formula; symmetry; case; method; remark; result
Nb on Hf's site in amorphous Hf41Si11N48; -; mean over sites; r²SCAN; a learned potential made the glass; "QTAIM charge of Nb 1.54 e; atoms-in-molecules (AIM) volume of Nb 14.2 Å3; local magnetic moment of Nb 0 Bohr magnetons; shortest interatomic distance from Nb 2.09 Å"
wurtzite beryllium oxide; -; Cd_Be; r2SCAN with HSE06 band edges; "a charge may not be stable; such peaks were too low in GaN"; PL peak position for radiative hole capture by the -1 charge state 6.81 eV
trinickel aluminide; Pm-3m; I hopping between interstitial positions, ground state I on an Al site with the Al atom pushed out, 1 bar each of HI and H2, dilute limit, no compound formation; PBEsol + harmonic transition-state theory on rescaled r2SCAN geometries and vibrations; "not checked against measurements; run without spin, though r2SCAN would give the crystal moments; the lowest interstitial has a host atom off its site, which may take a high barrier to reach; in the undisturbed crystal it would dissolve less, bind to vacancies much more strongly and perhaps move faster; the small cell strains the interstitial, raising its energy; the small cell strains the saddle, raising its energy; one saddle of the network is mostly a move of host atoms, with an assumed prefactor; reaching this path from the most stable site may cost more"; "log10 P (permeability in atoms/m/s, T = 100 °C) -77.8; log10 P (permeability in atoms/m/s, T = 400 °C) -35.6; log10 P (permeability in atoms/m/s, T = 800 °C) -16.1"
amorphous InGaZnO_x (In/Ga/Zn molar ratio 1/1/4); -; "Ga atom (bonded to 5 O; 3.30 Å from the defect) at interstitial H (charge -1; as a hydroxyl; nearest metals Zn at 2.3 Å, Zn at 2.5 Å, Zn at 2.5 Å, Zn at 2.6 Å and Zn at 2.9 Å)"; r²SCAN; "not checked against measurements; a learned potential made the glass; metals trap two of the electrons, and in HSE06 such forms are almost never as stable as charge +1; includes a lasting rearrangement of the glass; without the cell's charged background, about 0.2 eV higher per unit of positive charge; with the core hole its sign may differ"; "initial-state gallium 1s core-electron binding energy minus its mean value in the film without defects 0.28 eV; ΔEB(Ga 1s, initial state) with respect to the same site in the defect-free cell 0.02 eV"
amorphous indium lanthanum oxide (In:La = 5:1 in atomic ratio) with interstitial hydrogen; -; charge: -1, H–In bonds: 1.84 Å and 2.41 Å, nearest O to H: 2.44 Å; r²SCAN; "a learned potential made the glass; this method's wavenumbers just missed their lab check"; "maximum harmonic vibrational wavenumber of H 1397 cm-1; Bader atomic charge of H -0.47 e"
bare rutile SnO2(110); -; ordered monolayer of the phosphonic acid C12H11O3P (R-PO(OH)2 → RPO3H* + H*, R = biphenyl-4-yl, H* on a surface anion), areal density 4.66 nm⁻², 2-molecule supercell; rev-vdW-DF2; "this kind of calculation missed its lab check; sensitive to the slab's thickness; such tilts were far too large; not every molecule is bonded to the surface; protons moved, so the layer isn't quite the equation's product"; average tail tilt angle from the surface normal 11.5 °
Ga2O3 (amorphous); -; "Ga atom (neighbours O at 1.82, 1.84 and 1.88 Å; H at 1.58 Å; nearest metal Ga at 3.03 Å; 1.58 Å from the defect) at an O vacancy holding one H (charge +1; as H on metal; the missing O was bonded to 3 Ga; nearest metals Ga at 1.7 Å, Ga at 1.9 Å, Ga at 2.3 Å, Ga at 3.0 Å and Ga at 3.7 Å)"; HSE06 on r2SCAN geometries; "such values missed their lab check; a learned potential made the glass"; "⁷¹Ga quadrupole coupling C_Q (eQV_zz/h) -11.9 MHz; ηQ 0.66"
wurtzite gallium nitride; -; Mg_Ga-Mg_Ga, charge -1, spin 1/2, about Cs symmetry, nucleus: Ga with 4 N at 1.92 to 1.97 Å, 4.53 Å from the atom with the most spin, mean of 2 alike; HSE06; the isotropic part lacks core polarization; "⁶⁹Ga isotropic hyperfine coupling -12.1 MHz; anisotropic part (A∥ − a_iso)/2 of the ⁶⁹Ga hyperfine interaction 1.22 MHz"
hydroxyl-terminated monoclinic HfO2(-111) with 2.3 terminal and 2.3 bridged OH per nm²; -; "band of the C-C stretch of CH bonded to two C and Ru (mixed with the bend of CH bonded to two C and Ru; 3 modes per cell) at the reacting site after the step O-H* + Ru(EtCp)(dmpd) → O-Ru(EtCp)* + Hdmpd (dmpd = 2,4-dimethylpentadienyl), lateral cell size 1.3 nm²"; r2SCAN+rVV10; "not checked against measurements; the product may have lower forms"; out-of-plane IR intensity per cell 1.4 km/mol
reaction MoH2Cp2(g) + 5 O2(g) → Mo(s) + 10 CO(g) + 6 H2(g); -; -; CCSD(T) with measured sublimation enthalpies; -; change in enthalpy on reaction, ΔH, at 298 K -14.50 eV
the gas-phase reaction Ru(C2H5)Cp(CO)2 + Si(OH)(OSiH3)3 → Ru(C2H5)(OH)(CO)2 + Si(OSiH3)3(cyclo[CHCHCHCHCH]); -; "second reactant: a molecular model of a lone silanol; surface modeled: silica"; PW6B95-D3(BJ)//ωB97X-D3(BJ); "not checked against measurements; another of the model's groups binds in the highest saddle, which may lie too low"; TS enthalpy at 298 K relative to separated reactants (singlet pathway, step 1 of 2) 152.1 kJ/mol
the aqueous oxidation of the Si-H bond of Si-H on the dimer of a nine-atom cage cut from Si(100) and capped with H (a cluster model of silicon) by ClO⁻; -; 3 further explicit waters, etchant at 1 mol/L, an alternative to the lowest path found, one-step oxidation; LC-ωPBE-D3(BJ)/SMD//B3LYP-D4; "this method missed its lab check; only the oxidant's O transfer was searched, and its Cl transfer may be much faster"; maximum Gibbs energy rise from the reactants or any minimum to a later transition state at 25 °C 122.9 kJ/mol
amorphous In-Ga-Zn oxide (In:Ga:Zn = 3:2:1); -; "O atom (bonded to 2 In and 2 Ga; to 2 In and 1 Ga without the defect; 2.69 Å from the defect) at an O vacancy with two H 2.1 and 4.1 Å away (charge +2; as one H on metal and a hydroxyl; the missing O was bonded to 1 In and 2 Ga; the metals nearest to the vacant site are Ga at 2.4 Å, In at 2.5 Å, Ga at 2.6 Å, In at 3.2 Å and In at 3.3 Å)"; HSE06 on r2SCAN geometries; "such values missed their lab check; a learned potential made the glass"; C_Q(¹⁷O) 2.45 MHz
electron-impact dissociative attachment of WCl5(NiPr2) gas forming WCl4(NiPr2) and Cl⁻; -; -; PBE0-D3(BJ)//ωB97X-D3(BJ); not checked against measurements; 0 K thermochemical limit for the reaction -1.63 eV
amorphous In2O3; -; "O atom (bonded to 4 In; 3.40 Å from the defect) at interstitial H (charge +1; as a hydroxyl; nearest metals In at 2.5 Å, In at 2.6 Å, In at 2.6 Å, In at 3.0 Å and In at 3.4 Å)"; r²SCAN; "such values missed their lab check; a learned potential made the glass"; "C_Q(¹⁷O) 5.46 MHz; ηQ 0.44"
N DB with two Ga back bonds and one Al back bond near the Si3N4/Al0.25Ga0.75N interfaces on the polar faces; -; 0.9 Å into the Al0.25Ga0.75N from interface 2, the N face, (000-1), of Al0.25Ga0.75N against Si3N4, total charge 0, reaction: N-H + H′2 → N-H′ + HH′; HSE06 + transition-state theory with a kT/h prefactor; "one path at one site in one model; not checked against measurements"; "log10 of the ZPE-corrected forward rate constant in s⁻¹ at 125 °C -12.5; log10 of the ZPE-corrected forward rate constant in s⁻¹ at 400 °C -1.9; common logarithm of the zero-point-corrected back-reaction rate in s⁻¹ at 125 °C -12.5; common logarithm of the zero-point-corrected back-reaction rate in s⁻¹ at 400 °C -1.9"